First-principles data

r²SCAN run on monoclinic AsCs4P3Si2 [No. 8] finished: mean P–neighbor distance (2 nearest neighbors) = 2.281 angstrom, mean As–neighbor distance (2 nearest neighbors) = 2.395 angstrom
r²SCAN run on monoclinic As3Ba3In2P [No. 5] finished: mean P–neighbor distance (2 nearest neighbors) = 2.594 angstrom, mean As–neighbor distance (2 nearest neighbors) = 2.703 angstrom
r²SCAN run on SrSiAsP [I212121] finished: mean P–neighbor distance (2 nearest neighbors) = 2.257 angstrom
HSE run on monoclinic Al2AsB2NP2 [No. 5] finished: mean P–neighbor distance (2 nearest neighbors) = 2.008 angstrom, mean As–neighbor distance (2 nearest neighbors) = 2.150 angstrom